First-principles data

formula & symmetry & system & method & work function [eV] \\
\hline
Sc$_{2}$NiIr$_{5}$B$_{2}$ (110) & P4/mbm, tetragonal & non-spin-polarized & r²SCAN & 4.5 \\
ThAuAl$_{2}$ (132) & Cmcm, orthorhombic & - & r²SCAN & 3.8 \\
Ca3Bi2O & Cmcm & (130) surface & r²SCAN & 3.8 \\
CaNiAs (110) & I4$_{1}$md, tetragonal & non-spin-polarized & r²SCAN & 3.7 \\
Nb$_{2}$O$_{3}$ (310) & C2/c, monoclinic & - & r²SCAN & 3.8 \\
Y8C3O2 & C2/m & (100) surface & LDA & 3.7 \\
TaV2C & Cmcm & (010) surface & r2SCAN+rVV10 & 4.4 \\
YMnAl (103) & Imma, orthorhombic & - & r²SCAN & 3.5 \\